First-principles data

Pr3Pd4Ge4 in Immm by r2SCAN meta-GGA => mass per unit volume 8.24 g/cm3, energy above the convex hull of competing phases -2 meV/atom, total density of states (TDOS) at E_F 0.60 per eV per atom
hexagonal InGaO3 in P63/mmc by r²SCAN+rVV10 => mass per unit volume 6.74 g/cm3, energy above the convex hull of competing phases -5 meV/atom, energy of cohesion 4.85 eV per atom
SrCoF6 in R-3m by r²SCAN+U => mass per unit volume 4.45 g/cm3, energy above the convex hull of competing phases -89 meV/atom
Zr15VO32 in P1 by r2SCAN meta-GGA => mass per unit volume 5.70 g/cm3, energy above the convex hull of competing phases 18 meV/atom, energy of cohesion 7.42 eV per atom
LuGe2 in Cmcm by r2SCAN meta-GGA => mass per unit volume 8.88 g/cm3, energy above the convex hull of competing phases 8 meV/atom, energy of cohesion 4.62 eV per atom, total density of states (TDOS) at E_F 0.37 per eV per atom
Zn2Hf5N3 in R-3m by r2SCAN meta-GGA => mass per unit volume 12.04 g/cm3, energy above the convex hull of competing phases 99 meV/atom, energy of cohesion 6.16 eV per atom, total density of states (TDOS) at E_F 0.44 per eV per atom
Ag2GeS3 in Cc by r2SCAN meta-GGA => mass per unit volume 4.89 g/cm3, energy above the convex hull of competing phases -6 meV/atom, energy of cohesion 3.38 eV per atom [experimental value: Ag2GeS3 (orthorhombic, Cmc21): density 4.828 g/cm³ (calculated from lattice parameters, X-ray)]
NaAuSn in Pnma by r2SCAN meta-GGA => mass per unit volume 8.03 g/cm3, energy above the convex hull of competing phases -36 meV/atom, energy of cohesion 2.97 eV per atom, total density of states (TDOS) at E_F 0.23 per eV per atom
SnGe2O6 in Pbcn by r2SCAN meta-GGA => mass per unit volume 6.66 g/cm3, energy of cohesion 4.92 eV per atom
MnFe8 in I4/mmm by r2SCAN meta-GGA => mass per unit volume 7.79 g/cm3, energy above the convex hull of competing phases 47 meV/atom, energy of cohesion 4.46 eV per atom, total density of states (TDOS) at E_F 0.70 per eV per atom
LaSc4Ag5 in P4/mmm by r2SCAN meta-GGA => mass per unit volume 6.71 g/cm3, energy above the convex hull of competing phases 10 meV/atom, energy of cohesion 3.69 eV per atom, total density of states (TDOS) at E_F 0.71 per eV per atom
K2ZnO2 in Ibam by r2SCAN meta-GGA => mass per unit volume 3.49 g/cm3, energy above the convex hull of competing phases -18 meV/atom, energy of cohesion 3.25 eV per atom [experimental value: density 3.36 g/cm³ (single crystal, directly measured, not X-ray)]
Sr2CdBr6 in P-3 by r²SCAN+rVV10 => mass per unit volume 4.94 g/cm3, energy above the convex hull of competing phases 38 meV/atom, energy of cohesion 3.49 eV per atom
orthorhombic LaScO3 in Pnma by r2SCAN meta-GGA => mass per unit volume 5.78 g/cm3, energy above the convex hull of competing phases -62 meV/atom, energy of cohesion 7.12 eV per atom [experimental value: density 5.786 g/cm³ (perovskite, from unit-cell volume)]
LaMoO4 in I4_1/a by r2SCAN meta-GGA => mass per unit volume 5.81 g/cm3, energy above the convex hull of competing phases 41 meV/atom, energy of cohesion 6.36 eV per atom
K2NaMnO4 in P2_1/m by r²SCAN+U => mass per unit volume 2.83 g/cm3, energy above the convex hull of competing phases -14 meV/atom
GeVO(PO4) in P21/c by r²SCAN+U => mass per unit volume 4.16 g/cm3, energy above the convex hull of competing phases 87 meV/atom
NiRhB in Pnma by r2SCAN meta-GGA => mass per unit volume 9.74 g/cm3, energy above the convex hull of competing phases 33 meV/atom, energy of cohesion 5.71 eV per atom, total density of states (TDOS) at E_F 0.77 per eV per atom
Sn3Sb4 in R-3m by r²SCAN+rVV10 => mass per unit volume 6.87 g/cm3, energy above the convex hull of competing phases 16 meV/atom, energy of cohesion 3.08 eV per atom, total density of states (TDOS) at E_F 0.35 per eV per atom
AgSbTe in C2/m by r²SCAN+rVV10 => mass per unit volume 7.10 g/cm3, energy above the convex hull of competing phases 50 meV/atom, energy of cohesion 2.85 eV per atom, total density of states (TDOS) at E_F 0.21 per eV per atom
PuNi4 in C2/m by r2SCAN meta-GGA => mass per unit volume 11.74 g/cm3, energy above the convex hull of competing phases 1 meV/atom, energy of cohesion 4.61 eV per atom, total density of states (TDOS) at E_F 0.97 per eV per atom [experimental value: density 11.3 g/cm³ (PuNi4 type, monoclinic, X-ray)]
AgMg2InSe4 in Pmn2_1 by r²SCAN+rVV10 => mass per unit volume 4.54 g/cm3, energy above the convex hull of competing phases 18 meV/atom, energy of cohesion 3.50 eV per atom
La4ZnTe3 in Cmmm by r2SCAN meta-GGA => mass per unit volume 6.20 g/cm3, energy above the convex hull of competing phases 21 meV/atom, total density of states (TDOS) at E_F 0.50 per eV per atom
LaMnPN in P4/nmm by r2SCAN meta-GGA => mass per unit volume 5.20 g/cm3, energy above the convex hull of competing phases 315 meV/atom, energy of cohesion 4.78 eV per atom, total density of states (TDOS) at E_F 0.66 per eV per atom
NaAg4Ga2 in I4/mmm by r2SCAN meta-GGA => mass per unit volume 7.75 g/cm3, energy above the convex hull of competing phases 57 meV/atom, energy of cohesion 2.64 eV per atom, total density of states (TDOS) at E_F 0.28 per eV per atom
Pb3S2Br2 in C2/m by optB86b-vdW => mass per unit volume 6.34 g/cm3, energy above the convex hull of competing phases 34 meV/atom
GdSbTe3 in Pnma by r²SCAN+rVV10 => mass per unit volume 6.80 g/cm3, energy above the convex hull of competing phases 40 meV/atom, energy of cohesion 3.77 eV per atom
Dy3Al4 in Immm by r2SCAN meta-GGA => mass per unit volume 6.22 g/cm3, energy above the convex hull of competing phases 36 meV/atom, total density of states (TDOS) at E_F 0.48 per eV per atom
SrHfO3 in Pnma by r²SCAN+rVV10 => mass per unit volume 7.71 g/cm3, energy above the convex hull of competing phases -51 meV/atom, energy of cohesion 7.15 eV per atom [experimental value: density 7.6 g/cm³ (orthorhombic perovskite)]
ordered In0.75Ga0.25P in P-43m by r²SCAN+rVV10 => mass per unit volume 4.64 g/cm3, energy above the convex hull of competing phases 18 meV/atom, energy of cohesion 3.52 eV per atom
MgInF5 in C2/c by r2SCAN meta-GGA => mass per unit volume 3.89 g/cm3, energy above the convex hull of competing phases 137 meV/atom, energy of cohesion 4.31 eV per atom
Zn3BeTe4 in P-43m by r²SCAN+rVV10 => mass per unit volume 5.58 g/cm3, energy above the convex hull of competing phases 12 meV/atom, energy of cohesion 2.87 eV per atom